compound  symmetry  system  expt.  method  remark  harmonic mean of the directional hole effective masses [m₀]
pyrochlore Y2Mn2O7  -  -2.25% axial strain in the [001] direction  -  DFT-PBEsol  doubtful  1.924
HfZrTi2O8  C222  +3% axial strain in the [010] direction  -  DFT-PBE  doubtful  3.466
Mg2TiGeO6  R3  -  -  DFT-PBE  -  1.621
GaVC2  P3m1  -  -  DFT (LDA)  -  0.735
Bi2Al4O9  Pbam  +2% uniaxial strain along [010]  -  DFT-PBE  doubtful  2.232
rhombohedral BiAlO3  R3c  -  -  DFT (r2SCAN)  doubtful  1.956
Sc4InN5  Immm  -  -  DFT (LDA)  -  0.460
beta-quartz SiO2  -  (0001) biaxial strain, ε = -1%  -  DFT-PBE  doubtful  2.992
Hf2Sn2SeS7  P1  +1.5% (001) biaxial strain, out-of-plane dimension fixed  -  DFT-PBEsol  doubtful: the gap is so narrow that the bands may be inverted  0.463
K2IBr  P4/mmm  -  -  PBE+D3  doubtful  0.902
TiO2  Fm-3m  on the lattice of HfO2  unstrained TiO2 (anatase, I41/amd): hole mass = 0.8 m_e  r²SCAN+SOC  -  0.573
GaScAl2O6  R3  -  -  AM05  -  1.633